1. CaLaAl₂Si₂ (P3̄m1): PET-OMAD-S (machine-learned potential) Hill shear modulus 38.27 GPa, Young's modulus E in the Hill approximation 95.27 GPa, C11 130.8 GPa, C12 49.93 GPa, C13 40.30 GPa, C33 69.32 GPa
2. Hg₂Zn₂SSe₃ (R3m): PBEsol Hill shear modulus 19.29 GPa, Young's modulus E in the Hill approximation 52.08 GPa, C11 82.97 GPa, C12 40.66 GPa, C13 42.24 GPa, C33 108.7 GPa
3. Al₃NbO₇ (Cmcm): PBEsol Hill shear modulus 50.15 GPa, Young's modulus E in the Hill approximation 128.3 GPa, ν_VRH 0.279, polycrystalline longitudinal sound velocity 6.864 km/s, isotropic aggregate V_S 3.798 km/s
4. Cs2HfCl4Br2 (I4/mmm): SevenNet-l3i5 (machine-learned potential) Hill shear modulus 3.57 GPa, Young's modulus E in the Hill approximation 9.43 GPa, C11 13.80 GPa, C12 5.83 GPa, C13 6.83 GPa, C33 11.75 GPa
5. NbMo2 (Fd-3m): SevenNet-l3i5 (machine-learned potential) Hill shear modulus 48.70 GPa, Young's modulus E in the Hill approximation 137.1 GPa, C11 310.1 GPa, C12 214.7 GPa, C44 49.40 GPa, ν_VRH 0.407
6. V₃Mo₅ (P4/mmm): PET-OMat-S (machine-learned potential) Hill shear modulus 75.39 GPa, Young's modulus E in the Hill approximation 203.7 GPa, C11 380.7 GPa, C12 147.2 GPa, C13 151.3 GPa, C33 384.1 GPa
7. PNbO₄ (I4₁/a): SevenNet-0 (machine-learned potential) Hill shear modulus 46.37 GPa, Young's modulus E in the Hill approximation 122.0 GPa, C11 242.8 GPa, C12 109.8 GPa, C13 48.23 GPa, C33 146.9 GPa
8. La₄SnS₃ (I4/mmm): PET-OMat-S (machine-learned potential) Hill shear modulus 34.36 GPa, Young's modulus E in the Hill approximation 87.86 GPa, C11 151.3 GPa, C12 20.57 GPa, C13 21.43 GPa, C33 166.0 GPa